Calculated properties

Crystal & System & Theory & Remark & Initial-state Ga 1s binding-energy shift (relative to its element's mean in the defect-free film) [eV] & Initial-state Ga 1s binding-energy shift (relative to the same atom without the defect) [eV] \\
\hline
amorphous ternary oxide containing indium and gallium in a mole ratio of 1 to 5 & Ga atom (bonded to 4 O; 2.74 Å from the defect) at interstitial H (charge -1; as H on metal; nearest metals In at 1.7 Å, Ga at 2.3 Å, Ga at 2.7 Å, Ga at 2.9 Å and Ga at 3.0 Å) & r²SCAN & not checked against measurements; a learned potential made the glass; usually not the lowest form at this charge; includes a lasting rearrangement of the glass; without the cell's charged background, about 0.2 eV higher per unit of positive charge; with the core hole its sign may differ & -0.37 & 0.31 \\
amorphous Ga-Zn oxide (Ga:Zn = 5:1) & Ga atom (bonded to 4 O; 3.01 Å from the defect) at an O vacancy holding one H (charge +1; as H on metal; the missing O was bonded to 3 Ga; nearest metals Ga at 1.6 Å, Ga at 1.9 Å, Ga at 3.0 Å, Ga at 3.2 Å and Ga at 3.6 Å) & r²SCAN & not checked against measurements; a learned potential made the glass; includes a lasting rearrangement of the glass; without the cell's charged background, about 0.2 eV higher per unit of positive charge; with the core hole its sign may differ & 0.89 & 0.27 \\
Ga$_{2}$O$_{3}$ (amorphous) & Ga atom (with a share of the trapped electrons; neighbours O at 1.90, 1.94 and 2.01 Å; H at 2.07 Å; nearest metal Ga at 2.49 Å; 1.44 Å from the defect) at an O vacancy holding one H (charge -1; as H on metal; the missing O was bonded to 3 Ga; nearest metals Ga at 1.4 Å, Ga at 1.7 Å, Ga at 2.1 Å, Ga at 3.1 Å and Ga at 3.5 Å) & r²SCAN & not checked against measurements; a learned potential made the glass; metals trap two of the electrons; without the cell's charged background, about 0.2 eV higher per unit of positive charge; with the core hole its sign may differ & -0.36 & -0.26 \\